ZrGeSiN4 (Imma); TASK; theoretical direct gap Eg,dir: 1.421 eV
ScGeNO2 (Imma); r2SCAN; volume: 10.1 Å³ per atom
orthorhombic Mg2AlSbN4 (Pmn21, #31), +1.5% [001] uniaxial strain, lateral dimensions fixed; OFR2; theoretical band gap Eg: 1.73 eV
trigonal RhCu3Al6 (P3m1, #156); PBEsol; density of states N(E) averaged over approximately EF ± 0.2 eV: 0.183 states/eV per atom; polycrystalline shear modulus in the Voigt-Reuss-Hill approximation: 79.95 GPa; VRH Young's modulus: 197.7 GPa; C11: 225.1 GPa; C12: 84.30 GPa; C13: 51.72 GPa